{"formula": "HfF₄(100) carrying one additional HfF₄ formula unit", "case": "reaction Hf(OCH3)3* + F* → HfF(OCH3)3(g) at the added Hf atom (originally bonded to 6 F), 1.52 nm² surface cell", "xc": "r²SCAN+rVV10", "remark": "not checked against measurements", "desorption energy of the etch product [eV]": 3.21}
{"formula": "GaF3(01-12) at its fivefold site", "case": "reaction Ga(CF3COO)3* → Ga vacancy + Ga(CF3COO)3(g) at a top Ga atom (originally bonded to 5 F), 2.01 nm² cell", "xc": "RPBE//r²SCAN+rVV10", "remark": "not checked against measurements; a state may be metastable", "desorption energy of the etch product [eV]": -0.13}
{"formula": "amorphous HfOF2", "case": "reaction Hf(py)2* + 4 F* → Hf vacancy + HfF4(py)2(g) (py = pyridine) at a top Hf atom (originally bonded to 6 F), 1.39 nm² cell", "xc": "r²SCAN+rVV10", "remark": "not checked against measurements; a state may be metastable; one site of one small amorphous model", "desorption energy of the etch product [eV]": 3.92}
{"formula": "m-ZrO₂(-111), clean surface", "case": "reaction Zr(OiPr)4* + 4 H* (on O) → Zr vacancy holding 4 H + Zr(OiPr)4(g) at a top Zr atom (originally bonded to 6 O), 1.33 nm² surface cell", "xc": "ωB97M-V//r²SCAN+rVV10", "remark": "not checked against measurements; a state may be metastable; the last uptake includes an O atom's return to its site", "desorption energy of the etch product [eV]": 4.62}
{"formula": "fluorinated α-Al₂O₃(0001), θ(F) = 15.3 nm⁻²", "case": "reaction Al(CF3COO)2* + F* → Al vacancy + AlF(CF3COO)2(g) at a top Al atom (originally bonded to 3 O and 3 F), 1.37 nm² surface cell", "xc": "RPBE//r²SCAN+rVV10", "remark": "not checked against measurements; a state may be metastable", "desorption energy of the etch product [eV]": -0.56}
{"formula": "bare rutile TiO2(110)", "case": "reaction Ti(SCH3)4* + 4 H* (on O) → Ti vacancy holding 4 H + Ti(SCH3)4(g) at a top Ti atom (originally bonded to 5 O), 1.15 nm² cell", "xc": "HSE06-D3(BJ)//r²SCAN+rVV10", "remark": "not checked against measurements; a state may be metastable; sensitive to the slab's thickness", "desorption energy of the etch product [eV]": 3.60}
{"formula": "bare CoO(100) surface", "case": "reaction CoCl2(PMe3)* + 2 H* (on O) → Co vacancy holding 2 H + CoCl2(PMe3)(g) at a top Co atom (originally bonded to 5 O), 1.42 nm² surface cell", "xc": "HSE06-D3(BJ)//r²SCAN+rVV10", "remark": "not checked against measurements; a structure isn't fully relaxed; another spin state is close in energy; includes a rearrangement of the surface", "desorption energy of the etch product [eV]": 3.14}
{"formula": "NiCl₂(10-14) carrying one additional NiCl₂ formula unit", "case": "reaction NiBr2* → NiBr2(g) at the added Ni atom (originally bonded to 4 Cl), 1.44 nm² surface cell", "xc": "rev-vdW-DF2//r²SCAN+rVV10", "remark": "not checked against measurements; its electronic state is in doubt", "desorption energy of the etch product [eV]": 1.08}
{"formula": "β-ZrF4(-111)", "case": "reaction Zr(NH3)2* + 4 F* → Zr vacancy + ZrF4(NH3)2(g) at a top Zr atom (originally bonded to 6 F), 1.80 nm² cell", "xc": "ωB97M-V//r²SCAN+rVV10", "remark": "not checked against measurements; a state may be metastable", "desorption energy of the etch product [eV]": 3.03}
{"formula": "(110) facet of NiF₂", "case": "reaction Ni(C2H5)* + F* → Ni vacancy + NiF(C2H5)(g) at a top Ni atom (originally bonded to 5 F), 1.20 nm² surface cell", "xc": "RPBE//r²SCAN+rVV10", "remark": "not checked against measurements; another spin state is close in energy", "desorption energy of the etch product [eV]": 1.62}
{"formula": "bare MgO(100) surface", "case": "reaction MgCl2(PEt3)2* + 2 H* (on O) → Mg vacancy holding 2 H + MgCl2(PEt3)2(g) at a top Mg atom (originally bonded to 5 O), 1.41 nm² surface cell", "xc": "HSE06-D3(BJ)//r²SCAN+rVV10", "remark": "not checked against measurements; a state may be metastable; crowded by its periodic images", "desorption energy of the etch product [eV]": 3.39}
{"formula": "CrF3(01-12) at its fivefold site", "case": "reaction CrCl3* → Cr vacancy + CrCl3(g) at a top Cr atom (originally bonded to 5 F), 1.27 nm² cell", "xc": "rev-vdW-DF2//r²SCAN+rVV10", "remark": "not checked against measurements; a state may be metastable; includes a rearrangement of the surface; its electronic state is in doubt", "desorption energy of the etch product [eV]": 4.06}
{"formula": "α-AlF₃(01-12) + 1 AlF₃", "case": "reaction Al(acnac)3* → Al(acnac)3(g) (acnac = 4-iminopent-2-en-2-olate) at the added Al atom (originally bonded to 5 F), 1.92 nm² surface cell", "xc": "r²SCAN+rVV10", "remark": "not checked against measurements; a state may be metastable; crowded by its periodic images", "desorption energy of the etch product [eV]": 4.46}
{"formula": "α-PdCl2(110)", "case": "reaction PdI2* → Pd vacancy + PdI2(g) at a top Pd atom (originally bonded to 4 Cl), 1.55 nm² cell", "xc": "HSE06-D3(BJ)//r²SCAN+rVV10", "remark": "not checked against measurements; another spin state is close in energy", "desorption energy of the etch product [eV]": 5.73}
{"formula": "(100) facet of LiF", "case": "reaction Li(PEt3)* + F* → Li vacancy + LiF(PEt3)(g) at a top Li atom (originally bonded to 5 F), 1.18 nm² surface cell", "xc": "rev-vdW-DF2//r²SCAN+rVV10", "remark": "not checked against measurements", "desorption energy of the etch product [eV]": 3.51}
{"formula": "fluorinated (111) surface of cubic bixbyite In₂O₃, 3.4 F atoms/nm²", "case": "reaction In(dmae)3* → In vacancy + In(dmae)3(g) (dmae = 2-dimethylaminoethoxide) at a top In atom (originally bonded to 3 O and 3 F), 1.78 nm² surface cell", "xc": "ωB97M-V//r²SCAN+rVV10", "remark": "not checked against measurements; a state may be metastable; crowded by its periodic images", "desorption energy of the etch product [eV]": 6.85}
{"formula": "(110) facet of ZnF₂", "case": "reaction Zn(CF3COO)2* → Zn vacancy + Zn(CF3COO)2(g) at a top Zn atom (originally bonded to 5 F), 1.65 nm² surface cell", "xc": "RPBE//r²SCAN+rVV10", "remark": "not checked against measurements; a state may be metastable", "desorption energy of the etch product [eV]": 0.70}
{"formula": "(111) facet of BaF₂", "case": "reaction Ba(HCOO)2* → Ba vacancy + Ba(HCOO)2(g) at a top Ba atom (originally bonded to 7 F), 1.48 nm² surface cell", "xc": "RPBE//r²SCAN+rVV10", "remark": "not checked against measurements", "desorption energy of the etch product [eV]": 3.21}
{"formula": "δ-ZnCl2(100)", "case": "reaction Zn(SMe2)2* + 2 Cl* → Zn vacancy + ZnCl2(SMe2)2(g) at a top Zn atom (originally bonded to 4 Cl), 1.82 nm² cell", "xc": "r²SCAN+rVV10", "remark": "not checked against measurements; a state may be metastable", "desorption energy of the etch product [eV]": 1.84}
{"formula": "(0001) facet of LaF₃", "case": "reaction La(PEt3)* + 3 F* → La vacancy + LaF3(PEt3)(g) at a top La atom (originally bonded to 9 F), 1.33 nm² surface cell", "xc": "r²SCAN+rVV10", "remark": "not checked against measurements", "desorption energy of the etch product [eV]": 6.44}
{"formula": "chlorinated (-111)-oriented slab of monoclinic HfO₂ with 9.2 × 10¹⁴ chlorine atoms per cm²", "case": "reaction Hf(NH2)* + 3 Cl* → Hf vacancy + HfCl3(NH2)(g) at a top Hf atom (originally bonded to 4 O and 3 Cl), 1.31 nm² surface cell", "xc": "rev-vdW-DF2//r²SCAN+rVV10", "remark": "not checked against measurements; a state may be metastable; includes the strain of a crowded layer; may include a rearrangement of the surface", "desorption energy of the etch product [eV]": 1.90}
{"formula": "(001) facet of SnF₄", "case": "reaction Sn(NH2)3* + F* → Sn vacancy + SnF(NH2)3(g) at a top Sn atom (originally bonded to 6 F), 1.65 nm² surface cell", "xc": "RPBE//r²SCAN+rVV10", "remark": "not checked against measurements", "desorption energy of the etch product [eV]": 2.87}
{"formula": "(110) facet of CuCl", "case": "reaction CuH* → Cu vacancy + CuH(g) at a top Cu atom (originally bonded to 3 Cl), 1.60 nm² surface cell", "xc": "HSE06-D3(BJ)//r²SCAN+rVV10", "remark": "not checked against measurements; the whole slab distorted, so it may not be the real surface", "desorption energy of the etch product [eV]": 3.47}
{"formula": "(110) facet of MgF₂", "case": "reaction Mg(CF3COO)* + F* → Mg vacancy + MgF(CF3COO)(g) at a top Mg atom (originally bonded to 5 F), 1.58 nm² surface cell", "xc": "HSE06-D3(BJ)//r²SCAN+rVV10", "remark": "not checked against measurements", "desorption energy of the etch product [eV]": 5.95}